Simulation summary

Calculations on a (100)-oriented surface of BeNi₃ (Pm3̄m) with GGA-PBE yield a surface formation energy of 2.05 J/m^2.
Calculations on a (102̄)-oriented surface of BeK₂O₂ (P2₁/c) with r²SCAN yield a surface formation energy of 0.41 J/m^2.